Calculations on GaCuCs2At6 [Cm, No. 8] with HSE06 yield a calculated Eg (direct) of 1.15 eV. With r²SCAN, we obtain for Cs4CNBr3 [R3m, No. 160] a calculated bandgap energy of 5.12 eV. With r2SCAN+rVV10, we obtain for cubic BAs [F-43m] a heat of formation of -0.12 eV atom⁻¹. Calculations on Al3Mn2 [I4/mmm, No. 139] (non-spin-polarized) with r2SCAN+rVV10 yield a volume of 13.0 Å³ per atom. With r²SCAN, we obtain for CoMnLu [Imma, No. 74] a volume of 16.2 Å³ per atom. Calculations on CuFe2Ge [P-3m1, No. 164] with r²SCAN yield a largest local moment of 2.74 Bohr magnetons, a μ_0M_s of 1.23 T, an absolute spin polarisation at the Fermi level of 0.00 % and a min(E_non-FM) − EFM of 21 meV per magnetic atom. With r²SCAN, we obtain for Re3Zr3Si2B(10-11) surface [P-62m, No. 189] a surface formation energy of 2.63 J m-2. Calculations on the (113) surface of Ta2V4InSn [P4/mmm] with r²SCAN yield a work function of 4.33 eV. Calculations on ZrY2N2S2 [P21/m, No. 11] with r2SCAN+rVV10 yield a volume of 18.3 Å³ per atom. With HSE06+D3, we obtain for MoHfO5 [Pnma, No. 62] a volume of 18.7 Å³ per atom. With r²SCAN, we obtain for Mn2Ti2H [P4/mmm, No. 123] a volume of 12.7 Å³ per atom. Experimentally, WN2 (phase not stated) has a density of 7.7 g/cm³ (298 K). Calculations on WN2 (tungsten dinitride) [P63/mmc, No. 194] with r²SCAN yield a density of 9.79 g cm⁻³, a cohesion energy of 5.56 eV atom⁻¹ and an electronic DOS g(EF) of 0.226 per eV per atom.